{"formula": "Bi3SbSeTe5", "sg": "Cm, no. 8", "case": "(100) in-plane biaxial strain of +1%", "xc": "HSE06@PBE", "theoretical min. direct gap [eV]": 0.364}
{"formula": "Li3PS4 (lithium thiophosphate)", "sg": "I-42m, no. 121", "xc": "optB88-vdW", "hole effective mass mh* harmonically averaged over directions [m0]": 1.288}